crystal  space group  functional  remark  ω$_{max}$(Γ) [cm⁻¹]
thallium bismuth sulfide  No. 166  DFT (PBEsol)  without LO-TO splitting  237